Simulation summary

ScAgSe2 in P-3m1 was studied in HSE06, where its magnetization M equals 0.00 Bohr magnetons per atom.